Calculated properties

| crystal | system | functional | remark | mean electron affinity χ of the two faces, referenced to the bulk conduction band minimum [eV] |
|---|---|---|---|---|
| free-standing (010)-oriented film of polar orthorhombic HfO2 (Pmn21, 2 cation layers thick) | indexed on a 3.4 × 5.1 × 3.8 Å cell, bare | r²SCAN+rVV10 | not checked against measurements; the k-mesh can miss a band edge | 2.99 |
| a free-standing (-111) film of 2 cation layers cut from monoclinic (P21/c) ZrO2 | bare | r²SCAN+rVV10 | not checked against measurements; the k-mesh can miss a band edge | 2.82 |